Calculated properties

Within ωB97M-V//ωB97X-D3(BJ), the gas-phase proton-transfer reaction WO(OH)2Cl2 + H2O → WO(OH)3Cl + HCl (remark: this method missed its lab check on activation energies; the saddle lies below the separated products) is found to have a Δ‡H at 298 K (singlet PES, referenced to separated reactants) of -1.0 kJ/mol.
Within PW6B95-D3(BJ)//ωB97X-D3(BJ), the gas-phase proton-transfer reaction SiHCl2F + HF → SiCl2F2 + H2 (remark: the same calculation in ωB97M-V missed its lab check on activation energies) is found to have a Δ‡H at 298 K (singlet PES, referenced to separated reactants) of 128.3 kJ/mol.
the gas-phase proton-transfer reaction W(OH)3Cl2 + H2O → W(OH)4Cl + HCl was studied in ωB97M-V//ωB97X-D3(BJ) (remark: this method missed its lab check on activation energies; a structure keeps a stray imaginary mode; strong spin-orbit coupling is left out), where its activation enthalpy ΔH‡ at 298 K for the doublet pathway from isolated reactants equals 10.2 kJ/mol.
the gas-phase protolysis In(CH3)3 + (CH3)2NNH2 → In(CH3N(CH3)NH)(CH3)2 + CH4 was studied in CCSD(T)//ωB97X-D3(BJ) (remark: the same calculation in ωB97M-V missed its lab check on activation energies; its basis overbinds saddles with such heavy atoms, so the barrier is probably too low), where its Δ‡H at 298 K (singlet PES, referenced to separated reactants) equals 51.8 kJ/mol.
Within ωB97M-V//ωB97X-D3(BJ), the gas-phase protolysis Ti(CH3O)2I2 + CH3OH → Ti(CH3O)3I + HI (remark: this method missed its lab check on activation energies; the saddle lies below the separated products) is found to have a Δ‡H at 298 K (singlet PES, referenced to separated reactants) of -5.5 kJ/mol.
Within ωB97M-V//ωB97X-D3(BJ), the gas-phase proton-transfer reaction HfI4 + CH3CH2OH → Hf(CH3CH2O)I3 + HI (remark: this method missed its lab check on activation energies) is found to have a Δ‡H at 298 K (singlet PES, referenced to separated reactants) of -5.4 kJ/mol.
the gas-phase protolysis TaBr4I + HI → TaBr3I2 + HBr was studied in r2SCAN-D4//ωB97X-D3(BJ) (remark: the same calculation in ωB97M-V missed its lab check on activation energies), where its Δ‡H at 298 K (singlet PES, referenced to separated reactants) equals 13.0 kJ/mol.
Within PW6B95-D3(BJ)//ωB97X-D3(BJ), the gas-phase protolysis Pt(CH3)3Cp + HI → Pt(CH3)3I + CpH (remark: the same calculation in ωB97M-V missed its lab check on activation energies) is found to have a Δ‡H at 298 K (singlet PES, referenced to separated reactants) of 65.8 kJ/mol.
the gas-phase oxygen transfer Rh(EtCp) + N2O → RhO(EtCp) + N2 was studied in PBE0-D3(BJ)//ωB97X-D3(BJ) (remark: the same calculation in ωB97M-V missed its lab check on activation energies; a far lower saddle may exist), where its activation enthalpy ΔH‡ at 298 K for the triplet pathway from isolated reactants equals -33.4 kJ/mol.
Within PBE0-D3(BJ)//ωB97X-D3(BJ), the gas-phase abstraction Ni(Me-amd)2 + CH3 → Ni(CH3NC(CH3)NCH2)(Me-amd) + CH4 (Me-amd: N,N'-dimethylacetamidinate) (remark: the same calculation in ωB97M-V missed its lab check on activation energies) is found to have an activation enthalpy ΔH‡ at 298 K for the doublet pathway from isolated reactants of 10.2 kJ/mol.
Within ωB97M-V//ωB97X-D3(BJ), the homogeneous gas-phase addition reaction W((CH3)3CN)2(N(CH3)2)2 + H2O → W((CH3)3CNH)((CH3)3CN)(N(CH3)2)2(OH) (remark: not checked against measurements) is found to have a Δ‡H at 298 K (singlet PES, referenced to separated reactants) of 29.7 kJ/mol.
Within ωB97M-V//ωB97X-D3(BJ), the gas-phase proton-transfer reaction RhCl(CO)2 + CH3CH2OH → Rh(CH3CH2O)(CO)2 + HCl (remark: this method missed its lab check on activation energies; the saddle lies below the separated products) is found to have a Δ‡H at 298 K (singlet PES, referenced to separated reactants) of 29.8 kJ/mol.